1. alpha-BFO: HISS magnetization M 0.00 μB/atom [experiment: BiFeO3 (perovskite): saturation moment per atom = 0.01 μB (in a saturating field, 5 K, weak ferromagnetism of canted antiferromagnet, epitaxial film, SQUID magnetometry)]
2. triclinic C6H23N3NiO7Se (#2): rVV10 magnetization M 0.05 μB/atom
3. trigonal MnZnS2 (#156), spins alternating (0001) planes: DFT-r2SCAN magnetization M 0.00 μB/atom
4. tetragonal MnNiSn4 (#123): BEEF-vdW (remark: not the ground state) magnetization M 0.57 μB/atom
5. tetragonal MgPt2Ni (#123), spins alternating (100) planes: mBEEF magnetization M 0.00 μB/atom
6. tetragonal CoRhAu (#129): PBEsol+SOC magnetization M 0.68 μB/atom
7. monoclinic MnSnS4 (#10), spins alternating (001) planes: rev-vdW-DF2 magnetization M 0.00 μB/atom
8. monoclinic Fe3Cu5 (#10), at 8 GPa: DFT-PBEsol (remark: doubtful) magnetization M 0.00 μB/atom
9. CrNi3 (I4/mmm): DFT-r2SCAN magnetization M 0.07 μB/atom
10. tetragonal LaMnPtGe2 (#119): DFT-HSE06 magnetization M 0.00 μB/atom
11. hexagonal BaFe4O7 (#176), +1.5% uniaxial strain along [1-100]: DFT-r2SCAN (remark: not the ground state) magnetization M 1.67 μB/atom
12. corundum-type vanadium trioxide (#167): MS-B86bl magnetization M 0.80 μB/atom
13. trigonal FeMnCo2Ni8 (#162): HISS magnetization M 1.44 μB/atom
14. monoclinic CoNi5 (#10), +1.5% biaxial strain in the (100) plane, other dimensions held: DFT-PBEsol magnetization M 0.80 μB/atom
15. monoclinic iron sesquisulfide (Fe2S3) (#12): BLYP (remark: doubtful: the result may owe much to the strain of another method's geometry) magnetization M 0.52 μB/atom
16. CoPt2Ni9 (P-3m1): SOGGA11 magnetization M 0.66 μB/atom